Calculations on Sr2Ag2Al (space group Immm) with r2SCAN+SOC yield a calculated band gap of 0.0 eV.

Calculations on InCdBiBr₆ (space group No. 149) with hybrid DFT (HSE06) yield a calculated band gap of 3.3 eV.

With PBE0, we obtain for K₂TiF₄Cl₂ (space group No. 12) a bulk modulus of 17 GPa.

Calculations on SnPtS₃Se (space group No. 8) ([001] axis strained by +3%, remaining dimensions unchanged) with rVV10 yield a calculated band gap of 0.4 eV.

Calculations on Y₃HfN₄ (space group No. 65) with hybrid DFT (HSE06) yield a density of states within about 0.2 eV of the Fermi level of 0.124 states/eV per atom.

With r2SCAN+D3(BJ)-ATM, we obtain for WPtMo₂S₈ (space group No. 187) a volume of 19 Å³/atom.

Calculations on MoTa3 (space group Immm) (at 8 GPa) with DFT (PBEsol) yield a density of states within about 0.2 eV of the Fermi level of 0.893 states/eV per atom and a mean Fermi velocity of 5.023 10⁵ m/s.

Calculations on Ti₃MoAl₂ (space group No. 123) with PET-MAD-S 1.6 (machine-learned potential) yield a lowest optical phonon at the zone centre (negative if imaginary) of 121.8 cm⁻¹.

With DFT (LDA), we obtain for TaIrNi (space group Imm2) (remark: doubtful: it includes the strain energy of another functional's geometry) a formation energy of -0.4 eV/atom.

With DFT (r2SCAN), we obtain for Zr2S (space group P63/mmc) (remark: without LO-TO splitting) a highest zone-center phonon of 318 cm-1.

With DFT (r2SCAN), we obtain for ordered In₂.₅Ga₀.₅S₄ (space group No. 82) (at p = 6 GPa) a lattice constant a of 8.582 Å, a lattice constant c of 7.593 Å, a density of 5.346 g/cm³, a mean distance to the nearest neighbour of 2.512 Å, a shortest distance from In to its first shell of neighbours of 2.529 Å and a longest distance from In to its first shell of neighbours of 2.804 Å.

Calculations on γ′-Pt₃Al with OFR2 yield a density of states within about 0.2 eV of the Fermi level of 0.669 states/eV per atom and a mean Fermi velocity of 3.885 10⁵ m/s.

Calculations on Zr₃O₂S (space group No. 194) with hybrid DFT (HSE06) yield a density of states within about 0.4 eV of the Fermi level of 0.407 states/eV per atom.

With rigid-ion Morse (force field), we obtain for Sr₂Si₃GeO₁₀ (space group No. 2) a lowest optical phonon at the zone centre (negative if imaginary) of 68.85 cm⁻¹.

With DFT (PBEsol), we obtain for LaRh2Pd4 (space group I4/mmm) a formation energy of -0.4 eV/atom.

Calculations on Ir₃Ga₂Al (space group No. 123) with DFT (r2SCAN) (remark: without LO-TO splitting) yield a highest zone-center phonon of 379 cm-1.